DFT results

Within r2SCAN+rVV10, C₉H₆BrNO (P2₁/c, no. 14) is found to have a CBM effective mass of 5.00 mₑ.
NaPrTiO4 (P4/nmm) was studied in DFT (r2SCAN), where its CBM effective mass equals 0.92 mₑ.